With DFT-PBEsol, we obtain for Sr₃Mg₂Zn₇ [C2/m] a bulk modulus K of 45 GPa. With DFT (LDA), we obtain for the neutral Oᵢ defect in Ti₂SbS [R3m] (supercell of 52 atoms) a density of states N(E) averaged over approximately EF ± 0.4 eV of 0.714 states/eV per atom.